Calculated properties

HSE06 hybrid DFT gives the Co interstitial (Co(i)) in HfSiO4 (I41/amd) (chemical potentials referenced to the elemental phases) (remark: a lower state may be missing; a hybrid suits this metal reservoir poorly; not checked against measurements) a ΔH_f (E_F = E_VBM + E_g/2) of 2.54 eV, a ground-state defect charge for E_F − E_V = E_g/2 of 1 e, a formation energy (charge +3, Fermi level at VBM) of -5.33 eV, a formation energy (charge +2, Fermi level at VBM) of -4.22 eV, a formation energy (charge +1, Fermi level at VBM) of -1.08 eV and a formation energy (charge 0, Fermi level at VBM) of 4.58 eV.
transition-state theory on PBEsol with r2SCAN+rVV10's prefactor gives a single W adatom on the Cu(111) surface whose outermost layer is one-quarter Pt (remark: not checked against measurements; the adatom is metastable, as it's lower once it enters or rearranges the surface; the added element's arrangement is assumed; only a scale, as the barrier is under 3 kT) a per-path rate constant for hopping in the lowest-barrier direction at 250 °C of 7.9e+10 s⁻¹ and a per-path rate constant for hopping in the lowest-barrier direction at 400 °C of 1.5e+11 s⁻¹.
r2SCAN meta-GGA gives an unsupported (0001) film with a thickness of 1.3 nm, made of TaN (P-6m2) (thickness 9 atomic layers, two Ta-terminated surfaces, plus an ordered top-side Cl adlayer, areal density 6.7 at./nm²) an adsorbate height h_Cl measured from the film's topmost atom of 1.79 Å and a smallest Cl adatom–Ta nearest-neighbour separation of 2.50 Å.
HSE06 ΔSCF on r2SCAN+rVV10 geometries gives an O atom (bonded to 2 Si of the surface) of reacted MoOCl4 (split into Cl4Mo (on H) and O (on Si)) on (2×1)-reconstructed Si(100) surface with each dimer atom capped by one H (adsorbed at an areal density of 0.85/nm²) (remark: its lab check passed, but had no case like this; other products may be lower) an O 1s core ionization energy (relative to the vacuum level of the surface with no adsorbate, calibrated using one experimental peak) of 535.98 eV.
r2SCAN+rVV10//rev-vdW-DF2 gives the reaction NH2* → NH* + H* on Al/Ru-terminated RuAl(110) (remark: not checked against measurements; the slab's lower magnetic state isn't used) a reaction energy with each species adsorbed separately of -0.70 eV.
HSE06 on r2SCAN geometries (VASP) predicts that substitutional As solute on the Se site at the (0001) deformation fault (I2) in CdSe (P63mc) (-1 charge state, referenced to the corresponding bulk site on the energetically favored side of the polar fault) (remark: not checked against measurements; uncertain by about 0.01 eV from the potential step across the fault) has a site energy E_site in cubic (ABC) stacking at a distance of 0.4 Å from the central plane of the fault in the anion-face direction of 0.014 eV and a site energy at 3.1 Å from the fault center toward the cation face (cubic stacking) of -0.004 eV.
rev-vdW-DF2 predicts that the transition state for diffusion of C into the Mo(111) surface (1.9 C atoms/nm², between its most stable site up to 2.15 Å deep and that 2.15 to 4.3 Å deep) has a maximum displacement of the host atoms of 0.38 Å and a lattice distortion energy of the host of 1.76 eV.
RPBE//rev-vdW-DF2 gives the reaction SiH2Cl2* → SiHCl2* + H* on Ni-terminated δ-Ni2Si(100) (axes b < a < c) precovered with 5.7 Cl per nm² (1.05 nm² cell) an energy of the activated complex relative to the reactant in the gas phase of 0.27 eV and a difference in gas-referenced transition-state energy between the covered and clean surfaces (covered − clean) of 1.21 eV.
LAK on r2SCAN geometries predicts that an O atom (neighbours Ga at 1.86 Å (which has 4 O), Ga at 1.99 Å (3 O), Ga at 2.15 Å (5 O), Ga at 2.20 Å (5 O); 3.99 Å from the defect) at an O vacancy holding one H (charge 0; as H on metal; the missing O was bonded to 2 Ga and 1 Zn; nearest metals Ga at 1.6 Å, Zn at 2.1 Å, Ga at 2.8 Å, Ga at 3.1 Å and Ga at 3.2 Å) in amorphous Ga-Zn-O with Ga:Zn = 5:1 (remark: not checked against measurements; a learned potential made the glass; this form is never the stable one in HSE06) has an isotropic hyperfine interaction constant of the ¹⁷O nucleus of -84.0 MHz, a principal ¹⁷O hyperfine coupling constant of smallest magnitude of -74.0 MHz, a principal ¹⁷O HFCC (middle in magnitude) of -74.0 MHz and a largest-magnitude principal value of the ¹⁷O hyperfine tensor of -103 MHz.
r2SCAN ΔSCF on r2SCAN+rVV10 geometries predicts that a Cl atom (bonded to P; one of 3 alike) of intact adsorbed PCl3 on bare Ir(111) slab (adsorbed at an areal density of 0.98/nm²) (remark: its lab check passed, but had no case like this; at best metastable, as a reacted form is lower) has a BE(Cl 2p3/2) relative to the Fermi edge with single-line experimental calibration of 199.21 eV.
HSE06 on r2SCAN geometries gives cubic BN (F-43m) containing 5.3×10²¹ cm⁻³ substitutional C on B sites (6.25% site fraction) (neutral impurities periodically arranged on sites of 3m symmetry, undoped crystal's r2SCAN cell dimensions, no spin-orbit interaction) (remark: not checked against measurements) a calculated E_C − E_V of the undoped host of 5.787 eV and a calculated HOMO–LUMO gap of the doped supercell over the sampled k-points of 1.377 eV.
harmonic transition-state theory on r2SCAN+rVV10//rev-vdW-DF2 gives the reaction RhCl(CO)2* → Rh(CO)2* + Cl* on Al/Rh-terminated RhAl(110) precovered with 5.9 Cl per nm² (1.01 nm² cell) (remark: the same calculation in rev-vdW-DF2 missed its lab check on clean surfaces' barriers; the saddle has no imaginary mode on a rigid slab; may be too fast, as any rise to the separated fragments isn't counted) a log10 of the reactive uptake coefficient at 300 °C, excluding site blocking by the layer of 0.0.
r2SCAN+rVV10 on rev-vdW-DF2 geometries gives an ordered monolayer of the thiol C11H22S (R-SH → RS* + ½ H2, R = undec-10-enyl) on adsorbate-free Al(111) surface (4.84 molecules/nm², 1 per cell) (remark: not checked against measurements; a thicker slab binds a little more weakly) an average reaction energy per adsorbate (uncoated surface and gas as reference, negative = favourable) of -1.89 eV.
HSE06 ΔSCF on r2SCAN+rVV10 geometries predicts that a C atom (in C4H10Ga; bonded to 2 H, C and Ga; C-C 1.53 Å, C-Ga 1.98 Å) of reacted GaEt3 (split into C4H10Ga (on O) and C2H5 (on Ga)) on clean β-Ga2O3(010) surface (adsorbed at an areal density of 0.73/nm²) (remark: its lab check passed, but had no case like this; the surface is metastable, as it has a lower form; other products may be lower) has a C 1s core ionization energy (relative to the vacuum level of the surface with no adsorbate, calibrated using one experimental peak) of 290.24 eV.
r2SCAN with semicore states gives an O atom (bonded to 1 In and 2 Ga at 1.83 to 2.12 Å) in a-In–Ga–Zn–O with cation ratio In:Ga:Zn = 2:3:1 (defect-free quenched configuration #3) (remark: such values missed their lab check; a learned potential made the glass) a ¹⁷O quadrupolar coupling constant C_Q of 5.76 MHz.
PBEsol on r2SCAN geometries predicts that Mo_i in amorphous GeS2 (q = +3, midgap Fermi level, mean over the most stable site in each supercell) (remark: not checked against measurements; a learned potential made the glass; the guest binds to a flaw of the glass in some cells) has a solution energy relative to bulk Mo of 2.22 eV and an E_sol (ref. free Mo atom) of -4.89 eV.
RPBE gives an ordered alloy formed by replacing 1 out of every 2 Al atoms with B in AlN (P63mc) (wurtzite structure, neutral AlBN2 supercell, space group Cm, B occupying complete (0001) planes) (remark: B has broken a bond, so the cell is no longer wurtzite) an average lattice constant a (per host unit cell) of 2.735 Å, a mean lattice constant b of the host's cell of 3.186 Å, a mean cell parameter c, normalised to the host cell of 4.870 Å, an average lattice angle α of the host cell of 102.37 ° and a mean interaxial angle γ of the host cell of 115.41 °.
HSE06 hybrid DFT predicts that the F-Li pair (F(N)–Li(Ga)) in GaN (charge +1, spin 1/2, about Cs symmetry, nucleus: F with 1 Li at 2.07 Å and 3 Ga at 2.13 to 2.26 Å, part of the defect, 3.42 Å from the atom with the most spin) (remark: in a test radical the isotropic part was over 25% off the all-electron value) has a smallest-magnitude principal value of the ¹⁹F hyperfine tensor of 4.33 MHz, an intermediate-magnitude principal value of the ¹⁹F hyperfine tensor of -6.36 MHz, a principal value of A(¹⁹F) with the largest magnitude of -6.73 MHz and a core-polarisation correction to a_iso(¹⁹F) of -1.61 MHz.
PBEsol ΔSCF on r2SCAN+rVV10 geometries gives a C atom (in C5H10O2; bonded to 2 O and C, and to C of the surface) of reacted tBuCOOH (turned into C6H13O2 (with CH3 from the slab, on Si)) on amorphous SiO2 with 2.1 OSiMe3 and 2.1 OH per nm² (coverage 0.69 per nm²) (remark: not checked against measurements; one small patch, and a learned potential made the glass; the surface is metastable, as it has a lower form; other products may be lower) a core-level C 1s binding-energy shift (relative to C bonded to 2 O and C in gaseous tBuCOOH) of -2.19 eV.
harmonic transition-state theory on rev-vdW-DF2 predicts that HCOOH* dissociation to HCOO* + H* on CH2CHCHCH2/Ru(0001) with 2.0 CH2CHCHCH2 species/nm² (surface cell area 1.02 nm²) (remark: this method missed its lab check on clean surfaces' barriers; any barrier to entering the layer is left out) has a log10 of the reactive uptake coefficient at 300 °C, excluding site blocking by the layer of 0.0.
r2SCAN meta-GGA predicts that a Zn atom (bonded to 4 O; 3.61 Å from the defect) at an O vacancy (charge 0; the missing O was bonded to 1 Ga and 2 Zn; nearest metals Ga at 1.5 Å, Zn at 1.6 Å, Zn at 1.7 Å, Zn at 3.5 Å and Zn at 3.6 Å) in amorphous Ga-Zn-O with Ga:Zn = 1:1 (remark: not checked against measurements; a learned potential made the glass; with the core hole its sign may differ) has a Zn 1s binding energy shift without final-state effects, relative to the Zn average in the defect-free film of 0.07 eV and a Zn 1s binding energy shift in the initial-state approximation, relative to the same atom without the defect of 0.01 eV.
HSE06-D3(BJ)//r2SCAN+rVV10 gives the reaction Ta-N-H* + Ti(NMe2)4 → Ta-N-Ti(NMe2)3* + HNMe2 (next cycle's ligand exchange; following N-H* + TaCl5 → N-TaCl4* + HCl and then N-TaCl4* + NH3 → N-TaCl3(NH2)* + HCl and then N-TaCl3(NH2)* + NH3 → N-TaCl2(NH2)2* + HCl and then N-TaCl2(NH2)2* + NH3 → N-TaCl(NH2)3* + HCl and then N-TaCl(NH2)3* + NH3 → N-Ta(NH2)4* + HCl; the grafted Ta is bonded to one NH of the surface) on NH2/NH-terminated β-Si3N4(0001) (6.0 and 6.0 nm⁻², respectively) (1.50 nm² supercell) (remark: not checked against measurements) an initial-state adsorption energy ΔE_ads (negative if energetically favourable) of -0.86 eV and an energy of the separated products relative to the separated reactants for the best site identified of -0.75 eV.
DD-PBE0 on HSE06 geometries gives Tc substituting for Al (Tc(Al)) in corundum (Al2O3) (charge -1, spin 1/2, about C3 symmetry, nucleus: Tc with 6 O at 2.07 to 2.10 Å, part of the defect and with the most spin) a Voronoi atomic spin population ρ of 0.829 electrons.
PBEsol ΔSCF on r2SCAN+rVV10 geometries predicts that a Cl atom (in Cl5Si2; bonded to Si; one of 5 alike) of the adsorbed product of the step O-H* + Si2Cl6 → O-Si(SiCl3)Cl2* + HCl (SiCl3 = trichlorosilyl) on Ge(100)-(2×1) slab with one OH at the same end of every dimer in a row and one H at the opposite end (adsorbed at an areal density of 0.78/nm²) (remark: its lab check passed, but had no case like this; the product may have lower forms) has a Cl 2p3/2 core ionization energy (relative to the vacuum level of the surface with no adsorbate, calibrated using one experimental peak) of 205.23 eV.